Calculated properties

Ag1 Pd2 Pt1 in Cmmm by rev-vdW-DF2 → volume 15.5 Å³ per atom
Ag1 Ca3 Zn1 in Pmc21 by r2SCAN → volume 28.6 Å³ per atom
Fe5 O16 P4 in P-1 by r2SCAN → largest atomic moment 3.65 μB, magnetisation 0.00 T, lead of parallel spins over the best other order -11 meV per magnetic atom
B2 In1 O6 Y1 in R-3 by Slack's formula on r2SCAN's elastic constants → lattice thermal conductivity at 300 K by Slack's formula 7.3 W/(m K)
Cu4 Ga4 Ti3 in Immm by r2SCAN → largest atomic moment 0.51 μB, magnetisation 0.00 T, size of the spin polarisation at Fermi level 0.00 %, lead of parallel spins over the best other order -10 meV per magnetic atom
In1 La1 S3 in Pnma by an optimally tuned hybrid (PBE-based, with a spin-orbit correction) → calculated excess of the least direct gap over the band gap, by the optimally tuned hybrid 0.22 eV
CdGeO3 ilmenite in R-3 by an independent-particle absorption spectrum (r2SCAN, shifted to HSE06's gap) → calculated height of the onset of absorption above the band gap 0.30 eV, birefringence at 589 nm 0.022, refractive index at 589 nm 2.01
Cu1 Lu3 O6 in P-1 by r2SCAN+U+rVV10 → net magnetic moment 0.00 μB per atom